{"compound": "NH2 adsorbed on Ru(0001) precovered with 5.9 Cl per nm²", "system": "1.02 nm² cell", "method": "rev-vdW-DF2", "net adsorbate charge (Bader partitioning of the electron density) [e]": -0.28, "work function shift upon adsorption [eV]": -0.21, "highest-frequency harmonic mode of the adsorbate [cm-1]": 3413}